{"formula": "2H-aluminum nitride", "case": "substitutional Ca on the Al site (Ca_Al), charge +1, spin 1, about Cs symmetry, nucleus: N with 4 Al at 1.85 to 1.90 Å, 2.82 Å from the atom with the most spin, mean of 2 alike", "xc": "DD-PBE0 on HSE06 geometries", "¹⁴N isotropic hyperfine coupling constant [MHz]": 1.56, "dipolar hyperfine coupling T of ¹⁴N (A∥ = A_iso + 2T) [MHz]": 1.64, "CQ(¹⁴N) [MHz]": 0.16, "Voronoi atomic spin population ρ [electrons]": 0.057}